Simulation summary

TASK gives molybdenum on the tungsten site (site 4 of 5) in W5V2C2N5 [P3m1, trigonal] (20% Mo) a density of states within about 0.4 eV of the Fermi energy of 0.310 states/eV per atom.
DFT (LDA) gives bromine on the selenium site (next to 3 Ta) in a sheet of TaVCSe2 (5.56% Br) a density of states within about 0.4 eV of the Fermi energy of 0.327 states/eV per atom.
AM05 gives lead on the niobium site in A15 AlNb3 [Pm-3n, cubic] (1 in 24) a density of states within about 0.4 eV of the Fermi energy of 1.030 states/eV per atom.
vdW-DF3-opt2 gives Pd3Bi [Pmma] a density of states within about 0.4 eV of the Fermi energy of 0.539 states/eV per atom.
DFT-HSE06 predicts that antimony on the arsenic site in InTa4C2As [P-6m2, hexagonal] (1 in 4) has a density of states within about 0.4 eV of the Fermi energy of 0.323 states/eV per atom.
DFT-r2SCAN gives a neutral vacancy on the rhodium sublattice in Pt6RhRu [P4/mmm, tetragonal] (32-atom cell) a density of states within about 0.4 eV of the Fermi energy of 1.432 states/eV per atom.
OFR2 gives UNCl [P4/nmm, tetragonal] (remark: doubtful) a density of states within about 0.4 eV of the Fermi energy of 1.002 states/eV per atom and a spin polarisation in the vicinity of the Fermi level of 98.21 %.
DFT-HSE06 predicts that a neutral Nb vacancy (site 2 of 2) in ZrNb4CrC6 [P2/m] (24-atom cell) (remark: not the ground state) has a density of states within about 0.4 eV of the Fermi energy of 0.210 states/eV per atom, a spin polarisation in the vicinity of the Fermi level of 16.79 %, a net spin magnetisation per cell of 4.118 Bohr magnetons and a maximum site-projected spin moment of 2.458 Bohr magnetons.